## defect chalcopyrite cadmium aluminum selenide [I-4], biaxially strained by -0.8% in the (001) plane
DFT-PBEsol results
electron band mass: 0.18 m_0

## AgGaSTe [Ima2], pressure: 4.5 GPa
hybrid DFT (HSE06) results
electron band mass: 0.27 m_0

## ZnSb2O6 (zinc antimonate) [P-31m]
DFT-PBEsol results
electron band mass: 0.22 m_0

## Cd4HgS4Te [Imm2]
TASK results
electron band mass: 0.18 m_0

## Ca2BiI [R-3m], lattice fixed to that of Sr2BiI
TASK results
electron band mass: 0.57 m_0

## Pb4SSe2Te [C2/m]
rev-vdW-DF2 results
remark: doubtful
electron band mass: 0.12 m_0

## CsRbLi2Br4 [Imm2], under +1.2% shear between [100] and [010]
vdW-DF-C09 results
electron band mass: 0.36 m_0

## Pb5ZnSe6 [C2/m]
vdW-DF2 results
remark: doubtful
electron band mass: 0.19 m_0

## wurtzite gallium phosphide [P63mc], under +1.12% shear between [1-100] and [11-20]
hybrid DFT (HSE06) results
remark: doubtful
electron band mass: 0.31 m_0
experiment: unstrained GaP (zincblende, F-43m): electron mass = 0.35 m_e

## CO2-III [Cmce], at 6 GPa
PBEsol+D3 results
electron band mass: 1.16 m_0

## beta-gallium(II) sulfide, under +4.5% shear between [11-20] and [1-100]
HSE06+D3 results
electron band mass: 0.48 m_0

## CdZn4Se3Te2 [Cm], biaxially strained by +0.8% in the (001) plane
DFT-PBEsol results
electron band mass: 0.07 m_0

## NaS (sodium disulfide) [Cmce], under +1.5% shear between [100] and [010]
DFT-PBEsol results
remark: doubtful: it relaxed to a cell whose proportions differ from the given one's by over 8%
electron band mass: 0.56 m_0

## Na2TlAsO4 [I-42m]
DFT-PBEsol results
electron band mass: 0.70 m_0

## B2PAs [I-42d], uniaxial ε_[001] = +1.6%, ε⊥ = 0
GFN1-xTB (tight binding) results
electron band mass: 0.40 m_0

## MgBe2Zn2S5 [R3m]
DFT-PBEsol results
remark: doubtful
electron band mass: 0.43 m_0

## Si2CN4 [Aea2], -4.5% biaxial strain in the (010) plane
GLLB-SC results
electron band mass: 0.92 m_0

## InAs7O12 [P1]
HSE06+D3(BJ) results
remark: doubtful
electron band mass: 1.66 m_0

## CaSnCd2O4 [P1]
DFT (r2SCAN) results
electron band mass: 0.75 m_0

## Ag4InGaAl2S8 [Amm2]
DFT-PBEsol results
electron band mass: 0.16 m_0

## Cs2GeCl5Br [I4mm]
hybrid DFT (HSE06) results
electron band mass: 0.65 m_0

## GaIn2N3 [Imm2]
DFT (r2SCAN) results
electron band mass: 0.05 m_0

## Mg5TeSe4 [Immm], -1% biaxial strain in the (100) plane
vdW-DF results
remark: doubtful
electron band mass: 0.28 m_0

## Al6N2P3As [Cm]
DFT-PBEsol results
remark: doubtful: the gap is so narrow that the bands may be inverted
electron band mass: 0.16 m_0